Formula & Space group & Functional & Result \\
\hline
ZnNi$_6$Ti & P4/mmm & r2SCAN & main component V$_{zz}$ of the EFG tensor at Ti -1.57 ×10²¹ V/m²; asymmetry parameter of the electric field gradient at Ti 0.00; Ti quadrupolar coupling constant C$_Q$ (absolute value) 9.40 MHz; highest-frequency Ti NQR line 2.02 MHz; main component V$_{zz}$ of the EFG tensor at Zn 0.76 ×10²¹ V/m²; asymmetry parameter of the electric field gradient at Zn 0.00 \\
MgZn4 & Cmcm & r2SCAN & main component V$_{zz}$ of the EFG tensor at Mg 0.12 ×10²¹ V/m²; asymmetry parameter of the electric field gradient at Mg 0.98; Mg quadrupolar coupling constant C$_Q$ (absolute value) 0.569 MHz; highest-frequency Mg NQR line 0.151 MHz \\
Al$_2$Zn$_5$ & P4/mbm & r2SCAN & main component V$_{zz}$ of the EFG tensor at Al 1.24 ×10²¹ V/m²; asymmetry parameter of the electric field gradient at Al 0.54; Al quadrupolar coupling constant C$_Q$ (absolute value) 4.41 MHz; highest-frequency Al NQR line 1.26 MHz \\
MoNb$_2$Zr & Immm & r2SCAN & main component V$_{zz}$ of the EFG tensor at Zr -4.74 ×10²¹ V/m²; asymmetry parameter of the electric field gradient at Zr 0.27; Zr quadrupolar coupling constant C$_Q$ (absolute value) 20.2 MHz; highest-frequency Zr NQR line 5.97 MHz; main component V$_{zz}$ of the EFG tensor at Nb -1.29 ×10²¹ V/m²; asymmetry parameter of the electric field gradient at Nb 0.96 \\
RuFe$_2$Ta$_3$ & P4/mmm & r2SCAN & main component V$_{zz}$ of the EFG tensor at Fe 1.03 ×10²¹ V/m²; asymmetry parameter of the electric field gradient at Fe 0.00; main component V$_{zz}$ of the EFG tensor at Ru -1.19 ×10²¹ V/m²; asymmetry parameter of the electric field gradient at Ru 0.00; Ru quadrupolar coupling constant C$_Q$ (absolute value) 13.3 MHz; highest-frequency Ru NQR line 3.98 MHz \\
VNa$_8$As$_4$ & Fd$\bar{3}$m & r2SCAN & main component V$_{zz}$ of the EFG tensor at V 0.00 ×10²¹ V/m²; main component V$_{zz}$ of the EFG tensor at As -2.33 ×10²¹ V/m²; asymmetry parameter of the electric field gradient at As 0.00; As quadrupolar coupling constant C$_Q$ (absolute value) 17.6 MHz; highest-frequency As NQR line 8.78 MHz \\
CrMoP$_2$ & P6$_3$/mmc & r2SCAN & main component V$_{zz}$ of the EFG tensor at Mo -3.71 ×10²¹ V/m²; asymmetry parameter of the electric field gradient at Mo 0.09; Mo quadrupolar coupling constant C$_Q$ (absolute value) 1.97 MHz; highest-frequency Mo NQR line 0.591 MHz; main component V$_{zz}$ of the EFG tensor at Cr -3.06 ×10²¹ V/m²; asymmetry parameter of the electric field gradient at Cr 0.35 \\
K5Hf2F13 & C2/m & r2SCAN & main component V$_{zz}$ of the EFG tensor at Hf -11.5 ×10²¹ V/m²; asymmetry parameter of the electric field gradient at Hf 1; Hf quadrupolar coupling constant C$_Q$ (absolute value) 940 MHz; highest-frequency Hf NQR line 180 MHz \\
AlNiYb & P$\bar{6}$2m & r2SCAN & main component V$_{zz}$ of the EFG tensor at Al 0.56 ×10²¹ V/m²; asymmetry parameter of the electric field gradient at Al 0.23; Al quadrupolar coupling constant C$_Q$ (absolute value) 1.97 MHz; highest-frequency Al NQR line 0.585 MHz \\
NiP5O14 & P21/c & r2SCAN+U & main component V$_{zz}$ of the EFG tensor at Ni -2.16 ×10²¹ V/m²; asymmetry parameter of the electric field gradient at Ni 0.15; Ni quadrupolar coupling constant C$_Q$ (absolute value) 8.45 MHz; highest-frequency Ni NQR line 4.24 MHz \\
Ru$_2$La$_4$Ca & P2$_1$/m & r2SCAN & main component V$_{zz}$ of the EFG tensor at Ca 2.60 ×10²¹ V/m²; asymmetry parameter of the electric field gradient at Ca 0.25; Ca quadrupolar coupling constant C$_Q$ (absolute value) 2.57 MHz; highest-frequency Ca NQR line 0.547 MHz \\
Nd2Tl & P63/mmc & r2SCAN & main component V$_{zz}$ of the EFG tensor at Tl 2.94 ×10²¹ V/m²; asymmetry parameter of the electric field gradient at Tl 0.00 \\
Al$_{11}$O$_{15}$N & P1 & r2SCAN & main component V$_{zz}$ of the EFG tensor at N 1.37 ×10²¹ V/m²; asymmetry parameter of the electric field gradient at N 0.73; N quadrupolar coupling constant C$_Q$ (absolute value) 0.676 MHz; highest-frequency N NQR line 0.630 MHz \\
Tl2CoBr4 & P21/m & r2SCAN+U+rVV10 & main component V$_{zz}$ of the EFG tensor at Co 1.11 ×10²¹ V/m²; asymmetry parameter of the electric field gradient at Co 0.13; Co quadrupolar coupling constant C$_Q$ (absolute value) 11.2 MHz; highest-frequency Co NQR line 2.41 MHz \\
CoRhSb2 & Pmma & r2SCAN & main component V$_{zz}$ of the EFG tensor at Co 1.21 ×10²¹ V/m²; asymmetry parameter of the electric field gradient at Co 0.95; Co quadrupolar coupling constant C$_Q$ (absolute value) 12.3 MHz; highest-frequency Co NQR line 2.38 MHz; main component V$_{zz}$ of the EFG tensor at Rh -6.91 ×10²¹ V/m²; asymmetry parameter of the electric field gradient at Rh 0.07 \\
AuMgCa & I4/mmm & r2SCAN & main component V$_{zz}$ of the EFG tensor at Ca 0.27 ×10²¹ V/m²; asymmetry parameter of the electric field gradient at Ca 0.00; Ca quadrupolar coupling constant C$_Q$ (absolute value) 0.268 MHz; highest-frequency Ca NQR line 0.057 MHz; main component V$_{zz}$ of the EFG tensor at Mg 1.09 ×10²¹ V/m²; asymmetry parameter of the electric field gradient at Mg 0.51 \\
monoclinic USrK2Te4 & No. 10 & r2SCAN+rVV10 & main component V$_{zz}$ of the EFG tensor at Sr 1.51 ×10²¹ V/m²; asymmetry parameter of the electric field gradient at Sr 0.83; Sr quadrupolar coupling constant C$_Q$ (absolute value) 11.1 MHz; highest-frequency Sr NQR line 1.75 MHz \\
HfSrO$_3$ & R$\bar{3}$c & r2SCAN & main component V$_{zz}$ of the EFG tensor at Sr 4.90 ×10²¹ V/m²; asymmetry parameter of the electric field gradient at Sr 0.00; Sr quadrupolar coupling constant C$_Q$ (absolute value) 36.1 MHz; highest-frequency Sr NQR line 6.02 MHz; main component V$_{zz}$ of the EFG tensor at Hf 4.61 ×10²¹ V/m²; asymmetry parameter of the electric field gradient at Hf 0.00 \\
ordered MgSnAs$_{1.5}$P$_{0.5}$ & C2 & r2SCAN+rVV10 & main component V$_{zz}$ of the EFG tensor at P -8.33 ×10²¹ V/m²; asymmetry parameter of the electric field gradient at P 0.78 \\
TiFe$_2$Ge & P4/mmm & r2SCAN & main component V$_{zz}$ of the EFG tensor at Fe -4.04 ×10²¹ V/m²; asymmetry parameter of the electric field gradient at Fe 0.21; main component V$_{zz}$ of the EFG tensor at Ti -2.62 ×10²¹ V/m²; asymmetry parameter of the electric field gradient at Ti 0.00; Ti quadrupolar coupling constant C$_Q$ (absolute value) 15.6 MHz; highest-frequency Ti NQR line 3.35 MHz \\
TiCuKSe$_3$ & P2$_1$/m & r2SCAN & main component V$_{zz}$ of the EFG tensor at K -1.21 ×10²¹ V/m²; asymmetry parameter of the electric field gradient at K 0.18; K quadrupolar coupling constant C$_Q$ (absolute value) 1.77 MHz; highest-frequency K NQR line 0.889 MHz; main component V$_{zz}$ of the EFG tensor at Cu 1.45 ×10²¹ V/m²; asymmetry parameter of the electric field gradient at Cu 0.24 \\
ZrAgSi$_2$O$_7$ & C2 & r2SCAN & main component V$_{zz}$ of the EFG tensor at Ag -12.4 ×10²¹ V/m²; asymmetry parameter of the electric field gradient at Ag 0.18; main component V$_{zz}$ of the EFG tensor at Zr 8.74 ×10²¹ V/m²; asymmetry parameter of the electric field gradient at Zr 0.21; Zr quadrupolar coupling constant C$_Q$ (absolute value) 37.2 MHz; highest-frequency Zr NQR line 11.1 MHz \\
Na3AgO2 & Ibam & r2SCAN & main component V$_{zz}$ of the EFG tensor at Ag -22.3 ×10²¹ V/m²; asymmetry parameter of the electric field gradient at Ag 0.57; main component V$_{zz}$ of the EFG tensor at O 7.39 ×10²¹ V/m²; asymmetry parameter of the electric field gradient at O 0.07; O quadrupolar coupling constant C$_Q$ (absolute value) 4.57 MHz; highest-frequency O NQR line 1.37 MHz \\
Ga$_3$NiCa$_2$ & P6$_3$/mmc & r2SCAN & main component V$_{zz}$ of the EFG tensor at Ca 1.51 ×10²¹ V/m²; asymmetry parameter of the electric field gradient at Ca 0.00; Ca quadrupolar coupling constant C$_Q$ (absolute value) 1.49 MHz; highest-frequency Ca NQR line 0.320 MHz; main component V$_{zz}$ of the EFG tensor at Ni 1.71 ×10²¹ V/m²; asymmetry parameter of the electric field gradient at Ni 0.00 \\